Computed values

Nb7B6S (No. 5), mid pair by mBEEF → DOS within ~0.4 eV of EF 0.366 states/eV per atom
La-Cd-Ga compound La2Cd3Ga2 (No. 12) by PBEsol → DOS within ~0.4 eV of EF 0.637 states/eV per atom, arithmetic mean of the Voigt and Reuss shear moduli 28.90 GPa, Hill-averaged Young's modulus 75.34 GPa, polycrystalline Poisson's ratio ν (Hill average) 0.303, longitudinal acoustic velocity (polycrystalline average) 3.680 km s⁻¹, isotropic aggregate VS 1.956 km s⁻¹
Eu2Hf2O7 (Fd-3m) by r2SCAN → DOS within ~0.4 eV of EF 0.189 states/eV per atom, electron spin polarization in an energy window around EF 98.85 %, highest spin magnetic moment among all atomic sites 5.910 Bohr magnetons
pyrite-type iridium oxide, selenium-on-oxygen substitution, 1 out of 16 by HSE06 → DOS within ~0.4 eV of EF 0.394 states/eV per atom
TiGaO3 (titanium gallium oxide) (No. 161) by rVV10 → DOS within ~0.4 eV of EF 0.580 states/eV per atom, electron spin polarization in an energy window around EF 91.83 %, highest spin magnetic moment among all atomic sites 0.884 Bohr magnetons
NbAu2 (P6/mmm), Pd substituting for Nb, 1 in 9 by r2SCAN → DOS within ~0.4 eV of EF 0.421 states/eV per atom
Hf5Ge3 (hafnium germanide) (No. 193), tungsten-on-germanium substitution, 1 out of 12 by PBEsol → DOS within ~0.4 eV of EF 0.572 states/eV per atom
Nb3Ir (Pm-3n), Al substituting for Ir, 1 in 8 by r2SCAN → DOS within ~0.4 eV of EF 0.706 states/eV per atom
Y-Ag-Ga compound Y3Ag3Ga8 (No. 12), calcium-on-yttrium substitution (17-fold site), 1 out of 6 by PBEsol → DOS within ~0.4 eV of EF 0.244 states/eV per atom
Fe6BGe2 (No. 189) by PBEsol → DOS within ~0.4 eV of EF 0.682 states/eV per atom, electron spin polarization in an energy window around EF -45.52 %, highest spin magnetic moment among all atomic sites 2.252 Bohr magnetons, E_MAE (easy axis > 0) 0.007 meV atom⁻¹, magneto-crystalline anisotropy energy (MAE) per volume (positive values favour an easy axis) 0.103 MJ/m³, orbital moment m_orb of the most strongly magnetic element 0.050 Bohr magnetons
Sc-Nb-Pt compound Sc2NbPt9 (No. 123), hafnium-on-scandium substitution, 1 out of 4 by LDA+U → DOS within ~0.4 eV of EF 0.337 states/eV per atom
Sc8As3Se4 (C2/m), S substituting for Se (site 1 of 3), 12.5% S by r2SCAN → DOS within ~0.4 eV of EF 0.463 states/eV per atom
Ni-Ag-Al compound Ni2AgAl3 (No. 123), neutral nickel antisite on the silver site, 24-atom supercell by HSE06 → DOS within ~0.4 eV of EF 0.280 states/eV per atom
Mg-Hf-Ti-Ni compound MgHf3Ti2Ni6 (No. 71) by TM → DOS within ~0.4 eV of EF 0.871 states/eV per atom
Ti-Ir-Pt compound Ti2Ir3Pt3 (No. 47), neutral iridium antisite on the platinum site (next to 6 Ir, 2 Pt and 4 Ti), 32-atom supercell by HSE06 → DOS within ~0.4 eV of EF 0.334 states/eV per atom
antiperovskite La3AlN (Pm-3m), Ga substituting for Al, 1 in 8 by HSE06 → DOS within ~0.4 eV of EF 0.414 states/eV per atom